1. SnV3Br8 (space group R-3m): r2SCAN+U+rVV10 principal EFG component Vzz at the Sn site 2.53 ×10²¹ V/m², asymmetry parameter of the electric field gradient at Sn 0.00, principal EFG component Vzz at the V site 0.83 ×10²¹ V/m², asymmetry parameter of the electric field gradient at V 0.56, absolute value of eQV_zz/h at the vanadium nucleus 1.05 MHz, max. NQR freq. (V) 0.217 MHz
2. NaTl2 (space group I4/mmm, No. 139): r2SCAN meta-GGA Im ε_inter at ħω = 3 eV 8.4, Im ε_inter at ħω = 5 eV 2.1
3. C32H36Br2N4 (space group P-1): r2SCAN+rVV10 minimum H–N interatomic distance 1.05 angstrom, minimum C–H interatomic distance 1.08 angstrom, minimum C–N interatomic distance 1.35 angstrom, C–C nearest-neighbor distance 1.37 angstrom, minimum C–Br interatomic distance 1.88 angstrom
4. ordered Ba0.5Ca0.5O2 (space group P-1, No. 2): r2SCAN meta-GGA modulus of rigidity (G) 37.0 GPa, modulus of elasticity 96.5 GPa, Poisson's ratio 0.30, volumetric mass density 4.43 g cm⁻³, bulk modulus of elasticity 81.4 GPa, AU 0.50
5. La3Mn2N6 (space group I4/mmm, No. 139): r2SCAN meta-GGA Im ε_inter at ħω = 3 eV 6.2, Im ε_inter at ħω = 5 eV 7.9
6. ZrTa2B6 (space group P6/mmm, No. 191): r2SCAN meta-GGA Zr 4d orbital occupancy per atom 3.1, Zr 4d-band center vs. EF (occupied states) -4.76 eV, Ta 5d orbital occupancy per atom 3.9, Ta 5d-band center vs. EF (occupied states) -4.71 eV, B 2p orbital occupancy per atom 2.5, B 2p-band center vs. EF (occupied states) -6.27 eV
7. Ca3Mg2Cu7 (space group R-3m): r2SCAN meta-GGA mean atoms-in-molecules (AIM) basin volume for Ca 14.3 Å³, mean atoms-in-molecules (AIM) basin volume for Mg 7.2 Å³, mean atoms-in-molecules (AIM) basin volume for Cu 21.9 Å³
8. HfTiCo2Ir2Zn2 (space group P-4m2, No. 115): r2SCAN meta-GGA magnitude of ms(Co) with SOC 1.22 μ_B
9. AlTi4N3 MAX phase: r2SCAN meta-GGA electronic DOS at the Fermi energy 0.15 per eV per atom
10. Ba6RhPd2Pt (space group R3, No. 146): r2SCAN meta-GGA bulk modulus B 26 GPa
11. ZrCo2GaAl4 (space group I4/mmm): r2SCAN meta-GGA real permittivity ε′ at 633 nm 5.9, imaginary permittivity ε″ at 633 nm 19
12. Ni3(SeO3)3·H2O (space group P-1, No. 2): r2SCAN+U stiffness matrix element C11 121 GPa, stiffness matrix element C12 28.3 GPa, stiffness matrix element C13 29.2 GPa, stiffness matrix element C22 70.4 GPa, stiffness matrix element C23 30.3 GPa, stiffness matrix element C33 80.6 GPa
13. Sr3AlN3 (space group P2_1/c, No. 14): r2SCAN shifted to the HSE06 gap index of refraction at 589 nm along a principal axis tilted 18° from a 2.41, n(589 nm) at 14° from c 2.44, n (E ∥ b, λ = 589 nm) 2.48
14. Na3LiNp2S6 (space group C2/m): r2SCAN meta-GGA electron effective mass 11.00 mₑ
15. PbMo2O5(SeO3)2 (space group P-1, No. 2): r2SCAN+rVV10 mean atoms-in-molecules (AIM) basin volume for Pb 21.5 Å³, mean atoms-in-molecules (AIM) basin volume for Mo 9.3 Å³, mean atoms-in-molecules (AIM) basin volume for Se 14.8 Å³, mean atoms-in-molecules (AIM) basin volume for O 14.6 Å³
16. Sc3AuZn2 (space group P-3m1, No. 164): r2SCAN meta-GGA bulk modulus B 93 GPa